Calculated properties

According to PBEsol+DMFT, FeAlGe (P4/nmm, tetragonal) (+4.5% shear, axes [110] and [001]) has a long-time d-shell moment in the paramagnet (maximum over sites) of 0.241 Bohr magnetons, a max. instantaneous d moment of 1.659 Bohr magnetons and a quasiparticle mass enhancement of 1.332. According to r²SCAN, In₂Ga₄AlSb₇ (Imm2, orthorhombic) has a hole effective mass (harmonic mean over directions) of 0.071 m_0.